DFT results

DD-r2SCAN + one-dimensional multiphonon theory with HSE06 coupling gives Br_O in quartz (O2Si) (P3221, trigonal) (M_tot = 1 μ_B at q = 0, M_tot = 0 μ_B at q = -1) (remark: near or past the s-wave limit, so it only shows fast capture; such values missed their lab check badly, and real capture can be far faster) an electron capture cross section by direct multiphonon emission at 300 K for the defect in charge state 0 of 2.4e-15 cm².
HSE06 + one-dimensional multiphonon theory gives N_Ga in GaN (M_tot = 1 μ_B at q = -1, M_tot = 2 μ_B at q = -2) (remark: the spin is unsure; from an extrapolated curve; other routes probably dominate; such values missed their lab check badly, and real capture can be far faster) a σp (direct multiphonon, 300 K, q = -2) of 2.4e-23 cm², a σp (direct multiphonon, 150 K, q = -2) of 8.3e-24 cm², a σp (direct multiphonon, 450 K, q = -2) of 1.8e-22 cm², a direct multiphonon hole capture coefficient at 300 K for the defect in charge state -2 of 2.5e-16 cm³/s and a local Arrhenius activation energy of the cross-section for capturing a hole at charge -2, near 300 K of 0.09 eV.
HSE06 + one-dimensional multiphonon theory predicts that H_i in hafnon (HfO4Si) (M_tot = 1 μ_B at q = 0, M_tot = 0 μ_B at q = -1) (remark: one charge is never the lowest (negative U); one vibration describes it poorly; other routes probably dominate; such values missed their lab check badly, and real capture can be far faster) has a σp (direct multiphonon, 300 K, q = -1) of 2.3e-17 cm², a σp (direct multiphonon, 150 K, q = -1) of 1.9e-17 cm², a σp (direct multiphonon, 450 K, q = -1) of 4.9e-17 cm², a direct multiphonon hole capture coefficient at 300 K for the defect in charge state -1 of 1.4e-10 cm³/s and a local Arrhenius activation energy of the cross-section for capturing a hole at charge -1, near 300 K of 0.03 eV.
DD-r2SCAN + one-dimensional multiphonon theory with HSE06 coupling predicts that the O_i–H_i pair in Si (M_tot = 0 μ_B at q = +1, M_tot = 1 μ_B at q = 0) (remark: one charge is never the lowest (negative U); from an extrapolated curve; other routes probably dominate; near or past the s-wave limit, so it only shows fast capture; such values missed their lab check badly, and real capture can be far faster) has an electron capture cross section by direct multiphonon emission at 300 K for the defect in charge state +1 of 7.5e-15 cm².
HISS + one-dimensional multiphonon theory with HSE06 coupling predicts that Hf_Si in β-N4Si3 (M_tot = 1 μ_B at q = -1, M_tot = 0 μ_B at q = -2) (remark: such values missed their lab check badly, and real capture can be far faster) has an electron capture cross section by direct multiphonon emission at 300 K for the defect in charge state -1 of 2.7e-17 cm².
HSE06 + one-dimensional multiphonon theory gives Na_Hf in monoclinic HfO2 (P21/c, monoclinic) (spin magnetic moments of 1 and 0 μB in charge states 0 and -1, respectively, metastable in charge state -1) (remark: the carrier changes its orbital on the way; one vibration describes it poorly; the host also self-traps holes; from an extrapolated curve; near or past the s-wave limit, so it only shows fast capture; such values missed their lab check badly, and real capture can be far faster) a σp (direct multiphonon, 300 K, q = -1) of 4e-12 cm², a σp (direct multiphonon, 150 K, q = -1) of 8.8e-12 cm², a σp (direct multiphonon, 450 K, q = -1) of 2.4e-12 cm², a direct multiphonon hole capture coefficient at 300 K for the defect in charge state -1 of 2.6e-05 cm³/s and a local Arrhenius activation energy of the cross-section for capturing a hole at charge -1, near 300 K of -0.03 eV.
HSE06 + one-dimensional multiphonon theory gives Cr on Zr's site in monoclinic ZrO2 (P21/c) (net spin 0 μB at charge +2 and 1 μB at charge +1) (remark: the same atoms are lower as another defect; the spin is unsure; a lower electronic state was found; the host also self-traps holes; such values missed their lab check badly, and real capture can be far faster) a σp (direct multiphonon, 300 K, q = +1) of 3.3e-20 cm², a σp (direct multiphonon, 150 K, q = +1) of 6.8e-22 cm², a σp (direct multiphonon, 450 K, q = +1) of 2e-19 cm², a direct multiphonon hole capture coefficient at 300 K for the defect in charge state +1 of 2.1e-13 cm³/s and a local Arrhenius activation energy of the cross-section for capturing a hole at charge +1, near 300 K of 0.13 eV.
r2SCAN + one-dimensional multiphonon theory with HSE06 coupling predicts that B_i in 4H-CSi (P63mc, hexagonal) (spin magnetic moments of 0 and 1 μB in charge states +3 and +2, respectively, metastable in charge state +3) (remark: other routes probably dominate; the repulsion is overstated; such values missed their lab check badly, and real capture can be far faster) has a σp (direct multiphonon, 300 K, q = +2) of 5.6e-23 cm².
DD-r2SCAN + one-dimensional multiphonon theory with HSE06 coupling predicts that Sn_Al in AlN (M_tot = 0 μ_B at q = +1, M_tot = 1 μ_B at q = 0) (remark: one charge is never the lowest (negative U); from an extrapolated curve; near or past the s-wave limit, so it only shows fast capture; such values missed their lab check badly, and real capture can be far faster) has an electron capture cross section by direct multiphonon emission at 300 K for the defect in charge state +1 of 8.7e-13 cm².
r2SCAN + one-dimensional multiphonon theory with HSE06 coupling predicts that Se_O in monoclinic GaInO4Zn (P2/m, monoclinic) (ordered-cation model, O site with local environment Ga×2, Zn×2, mean 2.03 Å, N↑ − N↓ equivalent to 0 μB at q = +2 and 1 μB at q = +1) (remark: one charge is never the lowest (negative U); one vibration describes it poorly; other routes probably dominate; such values missed their lab check badly, and real capture can be far faster) has an electron capture cross section by direct multiphonon emission at 300 K for the defect in charge state +2 of 2.8e-16 cm².
DD-r2SCAN + one-dimensional multiphonon theory with HSE06 coupling gives S on O's site in bixbyite In2O3 (Ia-3) (net spin 1 μB at charge +1 and 0 μB at charge 0) (remark: one charge is never the lowest (negative U); the host also self-traps holes; from an extrapolated curve; such values missed their lab check badly, and real capture can be far faster) a σp (direct multiphonon, 300 K, q = 0) of 1.2e-16 cm².
HISS + one-dimensional multiphonon theory with HSE06 coupling gives Au_i in alpha-Al2O3 (spin magnetic moments of 0 and 1 μB in charge states +1 and 0, respectively, metastable in charge state +1) (remark: one charge is never the lowest (negative U); from an extrapolated curve; other routes probably dominate; such values missed their lab check badly, and real capture can be far faster) an electron capture cross section by direct multiphonon emission at 300 K for the defect in charge state +1 of 1e-15 cm².
r2SCAN + one-dimensional multiphonon theory with HSE06 coupling gives W_Ga in monoclinic Ga2O3 (Ga site type: 6 × O at mean 2.00 Å, spin polarization 1 μB at q = +2 and 2 μB at q = +1) (remark: from an extrapolated curve; other routes probably dominate; such values missed their lab check badly, and real capture can be far faster) an electron capture cross section by direct multiphonon emission at 300 K for the defect in charge state +2 of 1.6e-15 cm².